Y3PtAl3Si2 (P-62m), (10-10) surface, 5.9 Å film | DFT (LDA) | DOS near EF (about ±0.2 eV) 0.374 states/eV per atom
lanthanum gold zinc germanide LaAuZn2Ge (I4mm), (100)-oriented surface, t_film = 6.3 Å | DFT-HSE06 | DOS near EF (about ±0.2 eV) 0.367 states/eV per atom